Computed values

Ag1 I1 In2 Te3 (010) (space group Cm, #8), 11.1 Å thick layer by sX-LDA => computed bandgap 0.93 eV
Cu1 Mo1 O4 (space group C2/c, #15) by PBEsol+DMFT => computed bandgap 2.02 eV
Si3 V1 W4 (101) (space group I4/mcm, #140), 6.4 Å thick layer by hybrid DFT (HSE06) => computed bandgap 0.00 eV
Mn3 Rb2 S4 (space group C2/m, #12) by DFT (PBEsol) (remark: not the ground state) => highest spin moment of any atom 4.230 μ_B